Simulation summary

Formula & Space group & Method & Result \\
\hline
SiBCP & R3m, rhombohedral & r²SCAN & density ρ 3.02 g/cc; energy above the convex hull of competing phases 117 meV per atom; cohesive energy per atom 5.74 eV atom⁻¹ \\
ordered Ta₁.₅Nb₁.₅Sn & Pmm2, orthorhombic & r²SCAN & density ρ 11.82 g/cc; energy above the convex hull of competing phases 2 meV per atom; cohesive energy per atom 6.37 eV atom⁻¹; DOS at EF 1.13 per eV per atom \\
Cs₇Cu₃As₂ & P3̄m1, trigonal & r²SCAN & density ρ 2.78 g/cc; energy above the convex hull of competing phases 83 meV per atom; cohesive energy per atom 2.05 eV atom⁻¹; DOS at EF 0.33 per eV per atom \\
LiYMg₂Cd₄Te₈ & P3̄m1, trigonal & r²SCAN+rVV10 & density ρ 5.09 g/cc; cohesive energy per atom 3.05 eV atom⁻¹ \\
Ag₂HgZn₂ & R3̄m, rhombohedral & r²SCAN+rVV10 & density ρ 10.81 g/cc; energy above the convex hull of competing phases 60 meV per atom; cohesive energy per atom 2.07 eV atom⁻¹; DOS at EF 0.25 per eV per atom \\
SrPb(BO₃)₂ & R3̄, rhombohedral & r²SCAN+rVV10 & density ρ 5.48 g/cc; energy above the convex hull of competing phases 0 meV per atom; cohesive energy per atom 5.82 eV atom⁻¹ \\
CaPt3S4 & Pm-3n & r²SCAN+rVV10 & density ρ 8.68 g/cc; energy above the convex hull of competing phases 59 meV per atom; cohesive energy per atom 5.06 eV atom⁻¹; DOS at EF 0.03 per eV per atom \\
LuBiTe₃ & Fddd, orthorhombic & r²SCAN & density ρ 6.97 g/cc; energy above the convex hull of competing phases 29 meV per atom; cohesive energy per atom 3.57 eV atom⁻¹ \\
Sc5As2Te4 & P2/m & r²SCAN & density ρ 5.23 g/cc; energy above the convex hull of competing phases 9 meV per atom; cohesive energy per atom 4.68 eV atom⁻¹; DOS at EF 0.27 per eV per atom \\
MgInAlS₄ & Imma, orthorhombic & vdW-DF3-opt2 & density ρ 3.43 g/cc; energy above the convex hull of competing phases 35 meV per atom \\
Bi4Ru3IrO14 & R-3m & r²SCAN & density ρ 9.38 g/cc; energy above the convex hull of competing phases 6 meV per atom; cohesive energy per atom 4.60 eV atom⁻¹; DOS at EF 0.28 per eV per atom \\
Ba₂PbTi₄SnO₁₂ & Pmm2, orthorhombic & r²SCAN & density ρ 6.34 g/cc; energy above the convex hull of competing phases 54 meV per atom; cohesive energy per atom 6.09 eV atom⁻¹ \\